Simulation summary

Q: What does r²SCAN+rVV10//PBE0-D3(BJ) give for the gas-phase reaction RuCl3 → RuCl2 + Cl (remark: not checked against measurements; spin-orbit coupling is treated only roughly)?
A: The reaction enthalpy at 298 K is 280.3 kJ/mol.

Task: estimate the PW6B95-D3(BJ)//ωB97X-D3(BJ) result for SiHCl₃ + HN(CH₃)₂ → SiHCl₂N(CH₃)₂ + HCl (gas-phase protonolysis).
Answer: reaction enthalpy at 298 K 16.7 kJ/mol